First-principles data

At the r²SCAN+rVV10 with HSE06 band edges level, R-3m KNdS2(0001) on a Pmn21 Ag3PS4(010) substrate (remark: 4f levels left out) shows a valence offset (film less substrate) of 1.89 eV and a conduction offset (film less substrate) of 2.67 eV.
At the r²SCAN+rVV10 with HSE06 band edges level, R-3m Bi2GeTe4(0001) on Pnma BiCuS2(001) shows a valence offset (film less substrate) of 0.77 eV.
According to r²SCAN+rVV10 with HSE06 band edges, P63/mmc MoTe2(0001) on P6322 CaTa4O11(11-20) has a valence offset (film less substrate) of 2.88 eV and a conduction offset (film less substrate) of -0.87 eV.
At the r²SCAN+rVV10 with HSE06 band edges level, P4/ncc Sr3SiO5(101) on an I4/mmm Ca4Bi2O(001) substrate shows a valence offset (film less substrate) of -3.47 eV and a conduction offset (film less substrate) of 1.22 eV.
At the r²SCAN+rVV10 with HSE06 band edges level, Pnnm RuP2(101) on a Fm-3m NiO(100) substrate shows a valence offset (film less substrate) of 1.31 eV and a conduction offset (film less substrate) of -2.28 eV.
At the r²SCAN+rVV10 level, F-43m AlAs(110) on an I-42d CuAlSe2(110) substrate, coincidence cell 3 (remark: this method missed its lab check) shows a valence offset (film less substrate) of -0.15 eV and a conduction offset (film less substrate) of 0.01 eV.
At the r²SCAN+rVV10 with HSE06 band edges level, Cc Ga2Se3(010) on F-43m GaN(110) shows a valence offset (film less substrate) of 0.63 eV and a conduction offset (film less substrate) of -0.32 eV.
According to r²SCAN+rVV10 with HSE06 band edges, Pbca HfO2(001) on a Fd-3m C(100) substrate has a valence offset (film less substrate) of -3.75 eV and a conduction offset (film less substrate) of -3.04 eV. In the lab, C on HfO2 shows a Schottky barrier for electrons of 2.05 eV (graphene contact). In the lab, the interface of C with HfO2 shows a valence band offset of 2.6 eV (C's edge is the higher, 120 C ALD film on H-terminated diamond).